r2SCAN+rVV10 gives Mo_6/ZrN(100) (clean surface) (lowest-energy isomer identified, without surface reaction) (remark: this method missed its lab check; the program warned about an electronic state) an E$_{b}$ = [n E$_{adatom}$/slab − E$_{cluster}$/slab − (n − 1) E$_{slab}$]/n of 1.52 eV, a reaction energy for cluster(N) → cluster(N−1) + isolated adatom, all adsorbed of 1.75 eV, an E/atom above the bulk metal of 1.78 eV, a per-atom atomisation energy of the adsorbed cluster into gas-phase atoms, leaving the clean slab of 4.21 eV, an energy to split into supported clusters of 4 and 2 atoms of 1.66 eV and an energy to split into supported clusters of 3 and 3 atoms of 3.08 eV.

PBEsol predicts that graphene with an adsorbed Fe_5 cluster (lowest-energy isomer identified, without surface reaction) (remark: the same calculation in r2SCAN+rVV10 missed its lab check) has an E$_{b}$ = [n E$_{adatom}$/slab − E$_{cluster}$/slab − (n − 1) E$_{slab}$]/n of 1.67 eV, a reaction energy for cluster(N) → cluster(N−1) + isolated adatom, all adsorbed of 2.06 eV, an E/atom above the bulk metal of 2.54 eV, a per-atom atomisation energy of the adsorbed cluster into gas-phase atoms, leaving the clean slab of 3.12 eV and an energy to split into supported clusters of 3 and 2 atoms of 3.41 eV.